| formula | case | theory | remark | bare-surface work function Φ0 [eV] |
|---|---|---|---|---|
| pristine Ir(111) | ordered monolayer of the sulfonic acid C8H18O3S (R-SO3H → RSO3* + ½ H2, R = octyl), molecular coverage 3.93 nm⁻², 1 per periodic cell | rev-vdW-DF2 | not checked against measurements | 5.78 |
| bare Cu(100) | ordered monolayer of the alcohol C10H5F17O (R-OH → RO* + ½ H2, R = 1H,1H,2H,2H-perfluorodecyl), 3.16 molecules per nm², 1 per cell | optB88-vdW on rev-vdW-DF2 geometries | not checked against measurements; noisy by about 0.05 eV | 4.87 |
| pristine Al(111) | ordered monolayer of the alkyne C12H5F17 (R-C≡CH → RCC* + ½ H2, R = 1H,1H,2H,2H-perfluorodecyl), molecular coverage 2.42 nm⁻², 1 per periodic cell | BEEF-vdW on rev-vdW-DF2 geometries | not checked against measurements | 4.27 |